When the (001) facet of Hg2GeTe4 (I-4, #82) is calculated with r2SCAN+rVV10, the E_surf is 0.3 J/m2.